| crystal | case | functional | remark | highest occupied energy level vs. that of the polar Pca2_1 polymorph, aligned on the anions [eV] | conduction band minimum relative to that of the polar Pca21 phase (aligned at the anions) [eV] |
|---|---|---|---|---|---|
| antipolar orthorhombic (Pbca) HfO₂ co-doped with 12.5 cat.% La and 12.5 cat.% Nb | zero pressure, one Hf₂₄La₄Nb₄O₆₄ SQS | HSE06 on r2SCAN+rVV10 geometries | not checked against measurements | 0.13 | -0.26 |
| antipolar orthorhombic (Pbca) HfO₂ co-doped with 12.5 cat.% La and 6.25 cat.% W | zero pressure, one Hf₂₆La₄W₂O₆₄ SQS | HSE06 on r2SCAN+rVV10 geometries | not checked against measurements | 0.09 | -0.01 |
| antipolar o-Hf₀.₅Zr₀.₅O₂ (Pbca) with 6.25% Sc cation substitution compensated by 1.56% vacancies on the O sublattice | zero pressure, one Hf₁₅Zr₁₅Sc₂O₆₃ SQS | HSE06 on r2SCAN+rVV10 geometries | not checked against measurements | -0.10 | -0.01 |
| yttrium and scandium co-doped monoclinic HfO₂ (P21/c) on 3.12% and 3.12% of cation sites respectively, with 1.56% of O sites vacant for charge compensation | zero pressure, one Hf₃₀YScO₆₃ SQS | HSE06 on r2SCAN+rVV10 geometries | not checked against measurements | 0.01 | 0.18 |
| aluminum and silicon co-doped monoclinic Hf₀.₅Zr₀.₅O₂ (P21/c) on 6.25% and 3.12% of cation sites respectively, with 1.56% of O sites vacant for charge compensation | zero pressure, one Zr₁₅Hf₁₄Al₂SiO₆₃ SQS | HSE06 on r2SCAN+rVV10 geometries | not checked against measurements; the polar phase is strongly distorted | 0.08 | 0.29 |
| oxygen-deficient tetragonal ZrO₂ (P42/nmc), 6.25% of O sites vacant with no charge compensation | relaxed lattice, Zr₃₂O₆₀ simulation cell | HSE06 on r2SCAN+rVV10 geometries | not checked against measurements | 0.73 | 0.25 |
| tetragonal HfO₂ (P42/nmc) whose cation sites are 6.25% Y and 3.12% Si and whose O sites are 1.56% vacant for charge compensation | zero pressure, one Hf₂₉Y₂SiO₆₃ SQS | HSE06 on r2SCAN+rVV10 geometries | not checked against measurements | -0.11 | 0.37 |
| La-substituted m-phase Hf₀.₅Zr₀.₅O₂ (P21/c) with a La cation fraction of 18.8% and a compensating O-vacancy fraction of 4.69% | zero pressure, one Hf₁₃Zr₁₃La₆O₆₁ SQS | HSE06 on r2SCAN+rVV10 geometries | not checked against measurements; the polar phase is strongly distorted | 0.01 | 0.01 |
| HfO₂ in the tetragonal P42/nmc phase with 25% tin substitution on the cation sublattice | zero pressure, one Hf₂₄Sn₈O₆₄ SQS | HSE06 on r2SCAN+rVV10 geometries | not checked against measurements; the tetragonal cell is distorted, and is tetragonal only on average | -0.04 | 0.26 |
| erbium-doped tetragonal HfO₂ (space group P42/nmc) with Er on 18.8% of its cation sites and compensating vacancies on 4.69% of its O sites | zero pressure, one Hf₂₆Er₆O₆₁ SQS | HSE06 on r2SCAN+rVV10 geometries | not checked against measurements; the polar phase is strongly distorted; the tetragonal cell is distorted, and is tetragonal only on average; nearer to cubic than to tetragonal; 4f levels left out | 0.05 | 0.36 |
| P21/c Hf₀.₅Zr₀.₅O₂ co-doped with 3.12% Al on the cation sublattice and 1.56% F on the anion sublattice | zero pressure, one Zr₁₆Hf₁₅AlO₆₃F SQS | HSE06 on r2SCAN+rVV10 geometries | not checked against measurements | 0.06 | -0.30 |
| antipolar orthorhombic (Pbca) HfO₂ co-doped with 12.5 cat.% La and 6.25 cat.% Mo | zero pressure, one Hf₂₆La₄Mo₂O₆₄ SQS | HSE06 on r2SCAN+rVV10 geometries | not checked against measurements | 0.07 | -0.04 |